Simulation summary

Si on Mo's site in amorphous Mo2C, mean over sites
functional: r2SCAN meta-GGA
remark: not checked against measurements; a learned potential made the glass
substitution energy with bulk Si and bulk Mo as reference states: 0.13 eV